compound  space group  system  method  remark  result
BaIrF6  R-3  (11-20) surface plane  the study of adsorption in HSE06 (starting from r2SCAN's structures)  -  HSE06-calculated hydrogen adsorption energy ΔE_H -0.93 eV
Ni2GaAlSi  P3m1  (01-11) surface plane  the study of adsorption in HSE06 (starting from r2SCAN's structures)  -  HSE06-calculated hydrogen adsorption energy ΔE_H -0.36 eV
BeZn2Si3As6  Pna21  (010) surface  the study of adsorption in HSE06 (starting from r2SCAN's structures)  -  HSE06-calculated hydrogen adsorption energy ΔE_H -0.04 eV
ScGa2RhO6  P2_1/m  (100) surface plane  the study of adsorption in HSE06 (starting from r2SCAN's structures)  at this coverage  HSE06-calculated hydrogen adsorption energy ΔE_H 1.93 eV
Rb3BAs2  Immm  (011) surface plane, slab: large  the study of adsorption in HSE06 (starting from r2SCAN+rVV10's structures)  -  HSE06-calculated hydrogen adsorption energy ΔE_H 1.11 eV
Hf4Si3As5  Pmm2  (001) surface plane  the study of adsorption in HSE06 (starting from r2SCAN's structures)  on one of two sides that nearly tie  HSE06-calculated hydrogen adsorption energy ΔE_H -0.48 eV
Ni10Co5OsTe32  C2/m  (001) surface  the study of adsorption in HSE06 (starting from r2SCAN's structures)  -  HSE06-calculated hydrogen adsorption energy ΔE_H -0.31 eV; HSE06-calculated sulfur adsorption energy ΔE_S 0.52 eV; E_ads(H) − E_ads(S) (HSE06) -0.83 eV
K2Cu7ZnS6  Cmm2  (011) surface plane  the study of adsorption in HSE06 (starting from r2SCAN's structures)  -  HSE06-calculated hydrogen adsorption energy ΔE_H -0.42 eV
Ni3Sn4  C2/m  (001) surface  the study of adsorption in HSE06 (starting from r2SCAN's structures)  -  HSE06-calculated hydrogen adsorption energy ΔE_H -0.21 eV
Ni2Sn  I4/mmm  (001) surface plane  the study of adsorption in HSE06 (starting from r2SCAN's structures)  -  HSE06-calculated hydrogen adsorption energy ΔE_H 0.00 eV; adsorption energy E_ads of CO calculated with the HSE06 hybrid functional -1.37 eV; HSE06 adsorption energy of H relative to that of CO 1.38 eV
Pt8Ge5As3Se8  P1  (001) surface plane  the study of adsorption in HSE06 (starting from r2SCAN's structures)  on one of two sides that nearly tie  HSE06-calculated hydrogen adsorption energy ΔE_H -0.62 eV; E_ads(H) − E_ads(S) (HSE06) -0.37 eV
Sc12Hf11WN24  P-3m1  (01-12) surface plane  the study of adsorption in HSE06 (starting from r2SCAN's structures)  -  HSE06-calculated hydrogen adsorption energy ΔE_H -0.67 eV; HSE06-calculated nitrogen adsorption energy ΔE_N -1.03 eV; E_ads(H) − E_ads(N) (HSE06) 0.35 eV